orthorhombic PbPoO3 (#33)
functional: HSE06 with spin-orbit coupling
HSE06 spin splitting at the conduction band minimum: 369 meV
linear spin-splitting coefficient at the conduction band minimum (HSE06): 1.09 eV Å
Rashba character of the spin texture around the conduction band minimum in HSE06: 50 %
fraction of the CBM spin texture along a single axis (HSE06): 100 %
HSE06 overall share of conduction-band-edge spins along a single axis: 100 %
valley splitting Δv of the valence band edge at the HSE06 level: 0.000 meV